DFT results

formula  symmetry  expt.  method  formation energy [eV/atom]
cesium chromium vanadium oxide CsCrV2O7  P2/c  -  hybrid DFT (HSE06)  -2.38
ScPd3Sn  Cmcm  -  DFT (r2SCAN)  -0.81
silver selenide Ag5Se3  P-1  -  DFT (r2SCAN)  -0.08
zirconium platinum antimonide Zr6PtSb2  P-62m  -  DFT (r2SCAN)  -0.82
strontium indium iodide SrInI3  Cmcm  -  r2SCAN+rVV10  -1.35
CaNi3Zn2  Cmmm  -  DFT (r2SCAN)  -0.25
rubidium manganese fluoride RbMnF4  P21/c  -  r2SCAN+U  -2.97
platinum vanadium oxide PtVO4  I41md  -  r2SCAN+U  -1.63
InSiSe3  P-31m  -  DFT (r2SCAN)  -0.62
potassium iridium selenide KIrSe2  P-3m1  -  DFT (r2SCAN)  -0.77
n = 2 Ruddlesden–Popper Ti2Sr3O7  -  -  r2SCAN+rVV10  -3.47
α-CsSO2F  -  -  DFT (r2SCAN)  -1.92
hafnium iron arsenide HfFe4As2  P42/mnm  -  DFT (r2SCAN)  -0.28
scandium vanadium oxide Sc2V2O7  Fd-3m  -  r2SCAN+U  -3.09
magnesium zinc phosphide Mg2ZnP2  P3m1  -  DFT (r2SCAN)  -0.64
2H-CoBaO3  P63/mmc  -  DFT (r2SCAN)  -2.05
rubidium thulium tungsten oxide RbTmW2O8  P-3m1  -  hybrid DFT (HSE06)  -2.59
calcium vanadium oxide CaV3O8  C2/m  -  hybrid DFT (HSE06)  -2.65
Sr-Ir-Al compound SrIr2Al3  P6/mmm  -  DFT (r2SCAN)  -0.66
calcium yttrium oxide CaY2O4  Pnma  -  DFT (r2SCAN)  -3.63
Zr3GeO8  I-42m  -  DFT (r2SCAN)  -3.27
CrO5P  P4/n  -  HSE06+D3  -1.96
InOF  Fddd  -  DFT (r2SCAN)  -2.31
GeAs2Te4  R-3m  -  DFT (r2SCAN)  0.02
barium sulfide BaS3  P-421m  -  DFT (r2SCAN)  -1.28
Sc4SbS3  P63/mmc  -  DFT (r2SCAN)  -1.84
ZnCrO5P  C2/c  -  r2SCAN+U  -2.27
C14 Mg2Ca  -  formation enthalpy = -39.3 kJ/mol, or -0.136 eV/atom  DFT (r2SCAN)  -0.13
strontium vanadium oxide SrV2O5  Pmmn  -  r2SCAN+U  -2.81
calcium nitride CaN2  I4/mmm  -  DFT (r2SCAN)  -0.65
Mg-Ga compound MgGa  I41/a  formation enthalpy = -26 kJ/mol (referred to solid Mg and solid Ga)  DFT (PBEsol)  -0.17
Li4Fe3Ti3Sb2O16  P1  -  r2SCAN+U  -2.29